Computed values

ωB97M-V/SMD//B3LYP-D4 predicts that the aqueous cleavage of the Si-O bond of Si(CH2CH2CF3)(OH)2-OSiH3 (a cluster model of a low-k film or a silane's monolayer) by OH⁻ (3 further explicit waters, etchant at 1 mol/L, associative path) (remark: this method missed its lab check) has an electronic energy of the entrance-channel complex relative to the separated-reactant asymptote of -87.4 kJ/mol, a ΔE_elec of TS1 (Si-O formation) vs. separated reactants of -36.4 kJ/mol, an adduct-intermediate electronic energy measured from the reactants at infinite separation of -68.7 kJ/mol, an electronic energy of the silicon–oxygen bond cleavage transition state (TS2) referenced to the infinitely separated reactants of -51.5 kJ/mol and a relative electronic energy of the product complex (separated reactants set to zero) of -85.8 kJ/mol.
ωB97M-V/SMD//B3LYP-D4 gives Ge–O bond cleavage by aqueous F⁻ in Ge(OH)3-OSiH3 (a cluster model of SiGe oxide) (no further explicit waters, etchant at 1 mol/L, associative path) (remark: this method missed its lab check; with so few waters the separated reactants lie too high, so the etchant seems too reactive) an electronic energy of the entrance-channel complex relative to the separated-reactant asymptote of -69.2 kJ/mol, a ΔE_elec of TS1 (Ge-F formation) vs. separated reactants of -66.3 kJ/mol, an adduct-intermediate electronic energy measured from the reactants at infinite separation of -115.3 kJ/mol, an electronic energy of the germanium–oxygen bond cleavage transition state (TS2) referenced to the infinitely separated reactants of -38.5 kJ/mol and a relative electronic energy of the product complex (separated reactants set to zero) of -50.1 kJ/mol.
ωB97M-V/SMD//B3LYP-D4 gives aqueous Ta-O scission with F⁻ as the etching species (TaO(OH)2-OTaO(OH)2 cluster for Ta2O5) (1 further explicit water, etchant at 1 mol/L, a path on which the metal first binds the new group) (remark: this method missed its lab check; includes the metal's uptake of water; the metal may hold too few waters; with so few waters the separated reactants lie too high, so the etchant seems too reactive; forms with a further bridge, which can be much lower, were left out) an electronic energy of the entrance-channel complex relative to the separated-reactant asymptote of -95.6 kJ/mol, a ΔE_elec of TS1 (Ta-F formation) vs. separated reactants of -94.0 kJ/mol, an INT electronic energy vs. separated reactants (non-water ligand added to metal, target bond unbroken) of -161.7 kJ/mol, an electronic energy of the tantalum–oxygen bond cleavage transition state (TS2) referenced to the infinitely separated reactants of -113.0 kJ/mol and a relative electronic energy of the product complex (separated reactants set to zero) of -119.6 kJ/mol.
ωB97M-V/SMD//B3LYP-D4 predicts that the aqueous cleavage of the Si-N bond of Si(NHSiH3)2(OH)-NHSiH3 (a cluster model of silicon nitride) by H2O2 with its O-O bond intact (3 further explicit waters, etchant at 1 mol/L, associative path) (remark: this method missed its lab check) has an electronic energy of the entrance-channel complex relative to the separated-reactant asymptote of -41.6 kJ/mol, a ΔE_elec of TS1 (Si-O formation) vs. separated reactants of 25.1 kJ/mol, an adduct-intermediate electronic energy measured from the reactants at infinite separation of -38.8 kJ/mol, an electronic energy of the silicon–nitrogen bond cleavage transition state (TS2) referenced to the infinitely separated reactants of -27.4 kJ/mol and a relative electronic energy of the product complex (separated reactants set to zero) of -55.2 kJ/mol.
ωB97M-V/SMD//B3LYP-D4 predicts that OH⁻ attack on an Al(OH)2(H2O)-PH2 cluster representing AlP with Al–P bond rupture in aqueous medium (3 further explicit waters, etchant at 1 mol/L, hydrolysis) (remark: this method missed its lab check; includes the metal's uptake of water; the metal may hold too few waters) has an electronic energy of the entrance-channel complex relative to the separated-reactant asymptote of -144.7 kJ/mol, an electronic energy of the first transition state relative to the separated reactants (Al-P breaks) of -105.8 kJ/mol, an electronic energy of the intermediate relative to the separated reactants (with the bond broken and no new group other than water on the metal) of -119.7 kJ/mol, an electronic energy of TS2 (H transfer) relative to the separated reactants of -120.1 kJ/mol and a relative electronic energy of the product complex (separated reactants set to zero) of -203.8 kJ/mol.
ωB97M-V/SMD//B3LYP-D4 gives the aqueous oxidation of the Si-H bond of SiH-H on an edge of a ten-atom cage cut from silicon and capped with H, as on a (100) face (a cluster model of silicon) by H2O2 with F⁻ (3 further explicit waters, etchant at 1 mol/L, its parts already together, multistep oxidation) (remark: this method missed its lab check) an electronic energy of the entrance-channel complex relative to the separated-reactant asymptote of -23.8 kJ/mol, an electronic energy of the first transition structure (Si–O formation accompanied by 2 H transfers) measured from the reactants at infinite separation of 36.5 kJ/mol, an adduct-intermediate electronic energy measured from the reactants at infinite separation of 20.3 kJ/mol, a ZPE-uncorrected electronic energy of TS2 relative to separated reactants, H-O forming, Si-H and O-O breaking plus H transfer of 82.9 kJ/mol and a relative electronic energy of the product complex (separated reactants set to zero) of -455.3 kJ/mol.
ωB97M-V/SMD//B3LYP-D4 gives HF-mediated Si–O bond scission in aqueous Si(OH)3-OTi(OH)3 (a molecular model of titanium silicate) (3 further explicit waters, etchant at 1 mol/L, associative path) (remark: this method missed its lab check; includes the metal's uptake of water; the metal may hold too few waters; forms with a further bridge, which can be much lower, were left out) an electronic energy of the entrance-channel complex relative to the separated-reactant asymptote of -88.7 kJ/mol, a ΔE_elec of TS1 (Si-F formation) vs. separated reactants of -54.6 kJ/mol, an adduct-intermediate electronic energy measured from the reactants at infinite separation of -85.9 kJ/mol and an electronic energy of the silicon–oxygen bond cleavage transition state (TS2) referenced to the infinitely separated reactants of -48.9 kJ/mol.
ωB97M-V/SMD//B3LYP-D4 gives Si(SiH3)2F-H + H2O (aqueous Si–H cleavage, H3PO4-assisted, Si cluster model) (3 further explicit waters, etchant at 1 mol/L, associative path) (remark: this method missed its lab check) an electronic energy of the entrance-channel complex relative to the separated-reactant asymptote of -45.9 kJ/mol, a ΔE_elec of TS1 (Si-O formation) vs. separated reactants of 25.9 kJ/mol, a ΔE_elec of the first intermediate (adduct) vs. separated reactants of 13.8 kJ/mol, an electronic energy of TS2 (H transfer) relative to the separated reactants of 17.0 kJ/mol, an INT2 (adduct) electronic energy relative to infinitely separated reactants of 7.7 kJ/mol and an electronic energy of the third transition state relative to the separated reactants (Si-H breaks and H transfer) of 43.7 kJ/mol.
ωB97M-V/SMD//B3LYP-D4 gives the acidic hydrolysis of Si(OH)3-OH at the Si-O bond by H3O⁺ in aqueous solution (1 further explicit water, etchant at 1 mol/L, associative path) (remark: this method missed its lab check; with so few waters the separated reactants lie too high, so the etchant seems too reactive) an electronic energy of the entrance-channel complex relative to the separated-reactant asymptote of -32.4 kJ/mol, a relative electronic energy of TS1 (Si–O formation and H transfer, separated reactants set to zero) of -0.1 kJ/mol, an adduct-intermediate electronic energy measured from the reactants at infinite separation of -4.6 kJ/mol, an E_elec(TS2, Si–O breaking and H transfer) − E_elec(separated reactants) of 5.3 kJ/mol and a relative electronic energy of the product complex (separated reactants set to zero) of -32.0 kJ/mol.
ωB97M-V/SMD//B3LYP-D4 gives the rupture of the B–O bond of B(OH)2-OSi(OH)3 (a molecular model of borosilicate glass) by the HF2⁻ anion in water (6 further explicit waters, etchant at 1 mol/L, associative path) (remark: this method missed its lab check) an electronic energy of the entrance-channel complex relative to the separated-reactant asymptote of -57.6 kJ/mol, a ΔE_elec of TS1 (B-F formation) vs. separated reactants of -34.6 kJ/mol, a ΔE_elec of the first intermediate (adduct) vs. separated reactants of -66.4 kJ/mol, an electronic energy of TS2 (H transfer) relative to the separated reactants of -49.3 kJ/mol, an INT2 (adduct) electronic energy relative to infinitely separated reactants of -49.4 kJ/mol and an electronic energy ΔE of the third TS (rupture of the B–O bond) measured from the isolated reactants of -39.3 kJ/mol.
ωB97M-V/SMD//B3LYP-D4 predicts that the aqueous cleavage of the Si-N bond of SiCl(OH)2-NHSiH3 (a cluster model of nitride with leftover Cl) by HF with HCl (3 further explicit waters, etchant at 1 mol/L, its parts already together, associative path) (remark: this method missed its lab check) has an electronic energy of the entrance-channel complex relative to the separated-reactant asymptote of -49.2 kJ/mol, a ΔE_elec of TS1 (Si-F formation) vs. separated reactants of -36.1 kJ/mol, an adduct-intermediate electronic energy measured from the reactants at infinite separation of -113.3 kJ/mol, an electronic energy of the silicon–nitrogen bond cleavage transition state (TS2) referenced to the infinitely separated reactants of -82.4 kJ/mol and a relative electronic energy of the product complex (separated reactants set to zero) of -138.1 kJ/mol.
ωB97M-V/SMD//B3LYP-D4 gives the aqueous cleavage of the Si-O bond of Si(CH=CH2)(CH3)2-OSiH3 (a cluster model of a silylated oxide or low-k film) by H3PO4 (3 further explicit waters, etchant at 1 mol/L, direct path with no adduct) (remark: this method missed its lab check) an electronic energy of the entrance-channel complex relative to the separated-reactant asymptote of -38.3 kJ/mol, an electronic energy of the transition state relative to the separated reactants (Si-O forms, Si-O breaks and 3 H transfers) of 39.4 kJ/mol and a relative electronic energy of the product complex (separated reactants set to zero) of -43.7 kJ/mol.